Computed values

Calculations on tetragonal Zn2TiO4 ((001)-plane biaxial strain: -1.5%) with hybrid DFT (HSE06) yield a calculated VBM–CBM gap of 4.14 eV. As measured, unstrained Zn2TiO4 (cubic inverse spinel, Fd-3m) has an optical gap of 3.44 eV (direct Tauc plot, phase assigned within multiphase powder, diffuse reflectance Tauc plot).
Calculations on Ti2W5 (space group Fmmm, no. 69) ((001)-plane biaxial strain: -1.5%) with DFT-PBEsol yield a mean atomic volume of 15.4 Å^3/atom.
With DFT (LDA), we obtain for Mg2Sc2Cu (space group I4/mmm, no. 139) a mean atomic volume of 19.2 Å^3/atom.
Calculations on Y3Ru2Zn4 (space group C2/m) with DFT (r2SCAN) yield a calculated VBM–CBM gap of 0.00 eV.